First-principles data

Q: What does PET-OMat-S (machine-learned potential) give for CdZr₂N (R3̄m)?
A: The bulk modulus B is 107 GPa.

Q: What does PET-OMat-S (machine-learned potential) give for MgIn₂Te₄ (magnesium indium telluride) (P4̄2m)?
A: The bulk modulus B is 22 GPa.

Q: What does PET-OMAD-S (machine-learned potential) give for Li₉BiSb₂ (Immm)?
A: The bulk modulus B is 31 GPa.

Q: What does DFT (PBEsol) give for Nb₄W₃Al (Pmmm)?
A: The bulk modulus B is 221 GPa.

Task: estimate the SevenNet-l3i5 (machine-learned potential) result for LaTiNi₂Zn (I4̄m2).
Answer: bulk modulus B 110 GPa

Task: estimate the vdW-DF2 result for LaAgOSe (P4/nmm).
Answer: bulk modulus B 60 GPa

Q: What does DFT (PBEsol) give for MgRuAs (P6̄2m)?
A: The bulk modulus B is 145 GPa.

Q: What does DFT (PBEsol) give for WGa3 (Pmm2)?
A: The bulk modulus B is 146 GPa.

Q: What does DFT (LDA) give for ordered Ba₀.₅Sr₀.₅Cl₂ (P4/mmm) (1 + 1 superlattice)?
A: The bulk modulus B is 43 GPa.

Q: What does MACE-MPA-0 (machine-learned potential) give for SrLaCo (Cmcm)?
A: The bulk modulus B is 11 GPa.

Q: What does PET-MAD-S 1.6 (machine-learned potential) give for Y2AgPt5P2 (I4mm)?
A: The bulk modulus B is 143 GPa.

Task: estimate the PET-OMat-S (machine-learned potential) result for LaCuSnS₃ (Ama2).
Answer: bulk modulus B 29 GPa

Task: estimate the DFT (PBEsol) result for CaAl₂Se₄ (I422).
Answer: bulk modulus B 38 GPa

Q: What does DFT (PBEsol) give for YTi₂TaO₈ (I4̄m2)?
A: The bulk modulus B is 196 GPa.

Task: estimate the DFT (PBEsol) result for BaC₂N₂Se₂ (C2/c).
Answer: bulk modulus B 19 GPa

Task: estimate the PET-OMat-S (machine-learned potential) result for B₂Ga₂Al₃P₇ (R3m).
Answer: bulk modulus B 92 GPa

Task: estimate the DFT (PBEsol) result for Ti₆PdIn (Pm3̄).
Answer: bulk modulus B 132 GPa

Task: estimate the DFT (r2SCAN) result for In₄PAsSb₂ (P4̄2m).
Answer: bulk modulus B 52 GPa

Task: estimate the SevenNet-0 (machine-learned potential) result for MoRh₂ (P6₃/mmc).
Answer: bulk modulus B 253 GPa

Task: estimate the DFT (PBEsol) result for InGaAlAs₃ (Cm).
Answer: bulk modulus B 65 GPa

Task: estimate the DFT (r2SCAN) result for Co2FeSn3 (Cmmm) (remark: not the ground state; doubtful: it relaxed to a cell whose proportions differ from the given one's by over 8%).
Answer: bulk modulus B 114 GPa

Task: estimate the SevenNet-0 (machine-learned potential) result for Cr₃Co₆InGa₂ (Immm).
Answer: bulk modulus B 184 GPa

Q: What does PET-OMAD-S+D3(BJ) (machine-learned potential) give for Sn₄SiS₄Se₆ (P3m1)?
A: The bulk modulus B is 44 GPa.

Q: What does DFT (PBEsol) give for Sc3Ag2Zn (P4/mmm)?
A: The bulk modulus B is 89 GPa.

Q: What does PET-OMat-S (machine-learned potential) give for TiZr₅ (C2/m)?
A: The bulk modulus B is 84 GPa.

Task: estimate the MACE-MPA-0+D3(BJ) (machine-learned potential) result for In₂Ga₅N₇ (R3m).
Answer: bulk modulus B 146 GPa

Task: estimate the DFT (r2SCAN) result for Ag₄Al (Immm).
Answer: bulk modulus B 107 GPa

Q: What does DFT (PBEsol) give for ordered K₂S₀.₅Se₀.₅ (R3̄m)?
A: The bulk modulus B is 19 GPa.

Task: estimate the SevenNet-0 (machine-learned potential) result for La₂N (P4/mmm).
Answer: bulk modulus B 59 GPa

Task: estimate the DFT (PBEsol) result for Li₂Ni₄As₃P (Amm2).
Answer: bulk modulus B 99 GPa

Q: What does DFT (PBEsol) give for Sr2CaInO (P4/mmm)?
A: The bulk modulus B is 45 GPa.

Task: estimate the hybrid DFT (HSE06) result for RbNa₂AgS₂ (Pnnm).
Answer: bulk modulus B 15 GPa